{"formula": "InGaAl2N4", "sg": "P-42m", "case": "neutral N interstitial, 32-atom cell", "xc": "HSE06@PBE", "calculated gap between filled and empty levels [eV]": 2.069, "net spin moment of the cell [μB]": 1, "largest spin moment on one atom [μB]": 0.165}
{"formula": "CdSnS3", "sg": "R3m", "xc": "PET-OMat-S (machine-learned potential)", "remark": "doubtful: it includes the strain energy of another functional's geometry", "energy of formation [eV per atom]": -0.3}